First-principles data

r2SCAN+D3(BJ) run on Pd3Cu2 in I4/mmm, tetragonal finished: average volume per atom = 13.3 Å³/atom
DFT-HSE06 run on Cd2Zn3S4Se in Imm2 finished: average volume per atom = 22.7 Å³/atom
DFT-PBEsol run on MgAl2GeO6 in C2/c, monoclinic finished: average volume per atom = 11.2 Å³/atom
SevenNet-0 (machine-learned potential) run on Ti8MnFe5Pd2 in I4/mmm finished: average volume per atom = 13.7 Å³/atom